Within r2SCAN meta-GGA, MnSb<sub>2</sub>(110) (Pa-3) is found to have a specific surface energy of 0.6 J/m2.
Within r2SCAN+rVV10, Ag2CdAt4 (I-42m) is found to have a modulus of rigidity of 5 GPa and a Young's modulus (Y) of 14 GPa.
Within r2SCAN+D4, Zn<sub>4</sub>GeSb<sub>4</sub> (P-43m) is found to have a magnetization M of 0.0 Bohr magnetons per atom.
Bi<sub>2</sub>IrSe<sub>5</sub> (P-3m1) was studied in r2SCAN+rVV10, where its density ρ equals 8.13 g/cc, its ΔE vs. competing phases equals 189 meV/atom, its cohesion energy equals 3.52 eV per atom and its N(E<sub>F</sub>) equals 0.45 per eV per atom.
Within r2SCAN+rVV10, CuInO(AsO<sub>4</sub>) (Pnma) is found to have a formation energy from the elements of -1.4 eV per atom.
MgAgAs (Pnma) was studied in r2SCAN+rVV10, where its density ρ equals 5.94 g/cc, its cohesion energy equals 3.00 eV per atom and its N(E<sub>F</sub>) equals 0.003 per eV per atom.
Cu5FeIn6O13 (P-6m2) was studied in r2SCAN+U, where its bulk modulus B<sub>0</sub> equals 149 GPa.
Within r2SCAN meta-GGA, Cu<sub>2</sub>ZnO<sub>2</sub> (Ibam) is found to have a magnetization M of 0.0 Bohr magnetons per atom.